Simulation summary

PBE0-D3(BJ)/SMD//B3LYP-D4 predicts that the H3PO4-assisted hydrolysis of the Si-O bond of SiF3-OH in aqueous solution (3 additional explicit water molecules, 1 M etchant, associative pathway, not the lowest path found) (remark: this method missed its lab check; a structure keeps a stray imaginary mode) has a ΔG‡(25 °C, largest rise from reactants or any earlier minimum) of 42.0 kJ mol⁻¹.

LAK with a full core hole on r2SCAN geometries predicts that an O atom (neighbours Ga at 1.84 Å (which has 4 O), In at 2.04 Å (6 O), In at 2.28 Å (6 O)) in a-InGaZnO (In:Ga:Zn = 3:2:1) (melt-quench model no. 1, without defects, 1 eV smearing, energy calibration from the experimental ZnO peak position) (remark: not checked against measurements; a learned potential made the glass) has an O K-edge XAS peak cross-section (1st of 2 peaks) of 0.92 Mb and a σ_abs at O K-edge peak 2 of 2 of 0.86 Mb.